Calculated properties

cubic zinc selenide by r2SCAN+rVV10 -> net magnetization 0.00 μB per atom
H4RuSr2 (Cmcm, orthorhombic) by r2SCANh -> calculated VBM–CBM gap 0.54 eV
Co3Mn3O12W2 (P1, triclinic) by r2SCAN+U -> E_f -1.89 eV/atom
Cu5Ta2S8 (I-4m2) by r2SCAN+rVV10 -> volumetric mass density 5.36 g/cm³, energy above the convex hull of competing phases 37 meV atom⁻¹, cohesive energy (E_coh) 4.81 eV/atom, DOS at the Fermi level 0.51 per eV per atom